DFT results

With DFT-r2SCAN, we obtain for a neutral Au-on-In antisite defect (AuIn) in Au4In (space group #12) (periodic cell with 30 atoms) a density of states within about 0.4 eV of the Fermi level of 0.300 states/eV per atom.
With DFT-r2SCAN, we obtain for O substituting for N (next to 1 Al and 5 Sc) in YSc3Al2N6 (space group Cm) (4.17% O) a lattice constant a of 16.22 Å, a lattice constant b of 3.118 Å, a lattice constant c of 5.478 Å, a mean distance from the doped site to its 6 nearest neighbours of 2.280 Å and a change in volume per atom of -0.086 %.